At the HSE06-D3//r2SCAN+rVV10 level, EtCOOH adsorbed on bare α-Al2O3(0001) (coverage 0.73 per nm², intact) (remark: at best metastable, as a reacted form is lower in r2SCAN+rVV10) shows an adsorption energy (negative if bound) of -1.81 eV.
According to r2SCAN+rVV10, NH2(ads) on clean Pt(111) (not dissociated, surface concentration 0.94E14 cm-2) (remark: this method missed its lab check; the program warned about an electronic state) has an adsorption energy (negative if bound) of -2.69 eV.
At the r2SCAN+rVV10 level, PH3 on am-InGaZnO4 with a surface OH concentration of 6.9×10¹⁴ cm⁻² (not dissociated, surface concentration 0.86E14 cm-2) (remark: not checked against measurements; one small patch, and a learned potential made the glass; the surface is metastable, as it has a lower form) shows an adsorption energy (negative if bound) of -0.50 eV.
At the RPBE//rev-vdW-DF2 level, HCl/IrAl(110) with mixed Al/Ir termination (remark: the same calculation in rev-vdW-DF2 missed its lab check) shows an adsorption energy E_ads (negative = bound) of -0.02 eV.
At the RPBE-D3//r2SCAN+rVV10 level, CrCp2 adsorbed on α-cristobalite SiO2(101) with 4.9 single silanols per nm² (not dissociated, surface concentration 0.61E14 cm-2) (remark: the same calculation in r2SCAN+rVV10 missed its lab check) shows an adsorption energy (negative if bound) of -0.66 eV.
At the ωB97M-V//r2SCAN+rVV10 level, Ti(OiPr)4 adsorbed on bare InP(110) (not dissociated, surface concentration 0.51E14 cm-2) (remark: the same calculation in r2SCAN+rVV10 missed its lab check) shows an adsorption energy (negative if bound) of -2.10 eV.
At the RPBE-D3//r2SCAN+rVV10 level, ClF3/H:4H-SiC(0001), with each top-layer Si bonded to a single H (not dissociated, surface concentration 1.02E14 cm-2) (remark: not checked against measurements; at best metastable, as a reacted form is lower in r2SCAN+rVV10) shows an adsorption energy (negative if bound) of -0.24 eV.
According to r2SCAN+rVV10 in VASP, adsorption structure of CO2 on bare, non-hydroxylated m-HfO2(-111) (not dissociated, surface concentration 0.76E14 cm-2) has an adsorption energy (negative if bound) of -1.49 eV.
According to rev-vdW-DF2, SiCl3CH3/Ir(111) (remark: this method missed its lab check) has an adsorption energy E_ads (negative = bound) of -0.51 eV and a formation energy relative to CH4(g), SiH4(g), HCl(g) and H2(g) of -2.89 eV.
At the r2SCAN+rVV10//rev-vdW-DF2 level, SiCl3OCH(CH3)2 adsorbed on Si-terminated C54-TiSi2(111) (remark: the same calculation in rev-vdW-DF2 missed its lab check) shows an adsorption energy E_ads (negative = bound) of -0.58 eV and a formation energy with gas-phase CH4, H2O, SiH4, HCl and H2 molecules as reference of -1.80 eV.
According to rev-vdW-DF2, Zr(NEtMe)4 adsorbed on bare TiN(100) (not dissociated, surface concentration 0.56E14 cm-2) (remark: the same calculation in r2SCAN+rVV10 missed its lab check) has an adsorption energy (negative if bound) of -2.44 eV.
According to rev-vdW-DF2, MoO2 adsorbed on Si-terminated tetragonal MoSi2(112) (remark: this method missed its lab check) has an adsorption energy E_ads (negative = bound) of -6.07 eV and a formation energy with Mo(s), H2O(g) and H2(g) as reference states of -1.80 eV.
At the rev-vdW-DF2 level, CpH adsorbed on Si-terminated CoSi2(111) (remark: this method missed its lab check) shows an adsorption energy E_ads (negative = bound) of -1.07 eV and an E_form using CH4 gas and H2 gas as references of 4.93 eV.
At the RPA+rSE@PBEsol//r2SCAN+rVV10 level, RuCp2 adsorbed on bare Si(100), with buckled dimers (p(2×2)) (not dissociated, surface concentration 0.85E14 cm-2) (remark: not checked against measurements; partly dissociated, with a bond stretched by over 18%) shows an adsorption energy (negative if bound) of -2.09 eV.
At the RPBE//rev-vdW-DF2 level, Cu(acac)2 adsorbed on Al-terminated θ-CuAl2(001) precovered with 15.9 Al per nm² (1.83 nm² cell, acac: acetylacetonate) (remark: the same calculation in rev-vdW-DF2 missed its lab check on clean surfaces; a bond is so stretched that an adsorbate may be little more than its pieces; an adsorbed state may be short-lived; it may split as it lands) shows an adsorption energy E_ads (negative = bound) of -2.57 eV and a coverage-induced change in adsorption energy from the clean surface (positive if weaker) of -0.51 eV.
According to HSE06-D3//r2SCAN+rVV10, BMe3 adsorbed on a free monolayer of MoS2 (not dissociated, surface concentration 0.72E14 cm-2) (remark: not checked against measurements) has an adsorption energy (negative if bound) of -0.51 eV.
According to RPA+rSE@PBEsol//r2SCAN+rVV10, SiMe3(OMe) adsorbed on bare Ge(100), with buckled dimers (p(2×2)) (coverage 0.78 per nm², intact) (remark: not checked against measurements) has an adsorption energy (negative if bound) of -0.98 eV.
At the ωB97M-V//r2SCAN+rVV10 level, adsorbed CH4 on the clean p(2×2)-reconstructed Si0.5Ge0.5(100) surface with buckled dimers (not dissociated, surface concentration 0.82E14 cm-2) (remark: the same calculation in r2SCAN+rVV10 missed its lab check; one random arrangement of the alloy) shows an adsorption energy (negative if bound) of -0.24 eV.
At the RPBE//rev-vdW-DF2 level, AlH3(N(CH3)3)/Ni(111) (remark: the same calculation in rev-vdW-DF2 missed its lab check) shows an adsorption energy E_ads (negative = bound) of -1.76 eV and a ΔE_form (ref. Al(s), CH4(g), NH3(g), H2(g)) of 1.62 eV.
According to vdW-DF2, AlH3(NMe3) adsorbed on bare NiSi(010), in the setting Pnma, whose b is the shortest axis (not dissociated, surface concentration 0.89E14 cm-2) (remark: not checked against measurements; the slab relaxes otherwise than in r2SCAN+rVV10; the thin slab distorts; the surface is metastable, as it has a lower form; at best metastable, as a reacted form is lower in r2SCAN+rVV10) has an adsorption energy (negative if bound) of -0.75 eV.
According to r2SCAN+rVV10, ZrCp(NMe2)3 adsorbed on Ru(0001), with a full layer of H in fcc hollows (not dissociated, surface concentration 0.99E14 cm-2) (remark: not checked against measurements; at best metastable, as a reacted form is lower in r2SCAN+rVV10) has an adsorption energy (negative if bound) of -1.08 eV.
According to ωB97M-V//r2SCAN+rVV10, NH2 adsorbed on amorphous Si3N4 with 4.3 NH2 and 4.3 NH per nm² (not dissociated, surface concentration 0.86E14 cm-2) (remark: not checked against measurements; one small patch, and a learned potential made the glass; the surface is metastable, as it has a lower form; a bond of the surface opens) has an adsorption energy (negative if bound) of -1.55 eV.
At the RPBE//rev-vdW-DF2 level, CH3CH2CH3 adsorbed on Al/Co-terminated CoAl(110) (remark: the same calculation in rev-vdW-DF2 missed its lab check) shows an adsorption energy E_ads (negative = bound) of 0.22 eV and an E_form using CH4 gas and H2 gas as references of 1.82 eV.
At the vdW-DF2 level, Sn(NMe2)4 adsorbed on Mo(110), with half a layer of O in threefold hollows (2×1) (coverage 0.89 per nm², intact) (remark: not checked against measurements) shows an adsorption energy (negative if bound) of -1.80 eV.